ordered W0.5Mo0.5Si2(010) slab (P2_1/m, monoclinic), d_slab = 4.5 Å; GGA-PBEsol; workfunction 4.48 eV
SrAu2O4 (I4_1/a, tetragonal), neutral Au vacancy (VAu), vs. pure elements, 28 atoms/cell; optB88-vdW (remark: doubtful: it includes the strain energy of another functional's geometry); formation enthalpy 4.30 eV
AlBNAs (R3m), (11-20) surface, 6.5 Å film; HSE06@PBE; EA 3.40 eV
MgO (Fm-3m), (110) surface, 12.0 Å film; GGA-PBE; IP 4.66 eV; vs experiment: MgO (Fm-3m): ionisation energy = 6.7 eV (MIES)